{"formula": "ordered Hg0.5Zn0.5Cl2", "case": "two-dimensional (2D) nanosheet", "xc": "PBE+D3", "calculated smallest direct gap [eV]": 2.419}